Simulation summary

crystal  space group  method  result
monoclinic NaSbS₂  No. 15  DFT (r2SCAN)  electronic part of the relative permittivity (εel) 7.35
PbGeS₃  No. 9  DFT (r2SCAN)  electronic part of the relative permittivity (εel) 6.21
Na₂HfF₆ (sodium hafnium fluoride)  No. 14  DFT (r2SCAN)  electronic part of the relative permittivity (εel) 2.04; lowest Γ-point optical vibrational wavenumber 26 cm⁻¹; ω_max(Γ) with LO–TO splitting 587 cm⁻¹
Be₂BO₅Cl  No. 5  DFT (r2SCAN)  electronic part of the relative permittivity (εel) 2.61
Ba₃PtTe₂ (barium platinum telluride)  No. 71  DFT (r2SCAN)  electronic part of the relative permittivity (εel) 6.42
NaBF₄  No. 88  DFT (r2SCAN)  electronic part of the relative permittivity (εel) 1.82; lowest optic-mode frequency ω_opt,min 102 cm⁻¹; ω_max(Γ) with LO–TO splitting 1174 cm⁻¹; inverse effective dielectric constant (1/ε∞ − 1/ε_0) 0.382
CaAl₂O₄ (calcium aluminum oxide)  No. 4  DFT (r2SCAN)  electronic part of the relative permittivity (εel) 2.77; lowest optic-mode frequency ω_opt,min 90 cm⁻¹; ω_max(Γ) with LO–TO splitting 941 cm⁻¹; inverse effective dielectric constant (1/ε∞ − 1/ε_0) 0.246
LiNb₃O₈ (lithium niobium oxide)  No. 14  hybrid DFT (HSE06)  electronic part of the relative permittivity (εel) 4.73; lowest Γ-point optical vibrational wavenumber 62 cm⁻¹; ω_max(Γ) with LO–TO splitting 936 cm⁻¹
CsAuSe  Cmcm  DFT (r2SCAN)  electronic part of the relative permittivity (εel) 4.50
vacancy-ordered double perovskite HfCs₂Cl₆  -  DFT (r2SCAN)  electronic part of the relative permittivity (εel) 2.88
KHoTi₂O₆ (potassium holmium titanium oxide)  No. 31  DFT (r2SCAN)  electronic part of the relative permittivity (εel) 5.67; lowest Γ-point optical vibrational wavenumber 86 cm⁻¹; ω_max(Γ) with LO–TO splitting 811 cm⁻¹; mean polar phonon frequency 110 cm⁻¹
Ba2LuPaO6  Fm-3m  DFT (r2SCAN)  electronic part of the relative permittivity (εel) 4.13; lowest Γ-point optical vibrational wavenumber -139 cm⁻¹; ω_max(Γ) with LO–TO splitting 783 cm⁻¹
AgAsS₂  No. 15  DFT (r2SCAN)  electronic part of the relative permittivity (εel) 13.24
CaSbS₂I  No. 12  DFT (r2SCAN)  electronic part of the relative permittivity (εel) 6.49
NaTaO3  R3m  DFT (r2SCAN)  electronic part of the relative permittivity (εel) 4.57; lowest optic-mode frequency ω_opt,min 36 cm⁻¹; ω_max(Γ) with LO–TO splitting 876 cm⁻¹; Na vibrational wavenumber (in phase with its own images) 121 cm⁻¹
TiSn6F16  C2/c  DFT (r2SCAN)  electronic part of the relative permittivity (εel) 3.28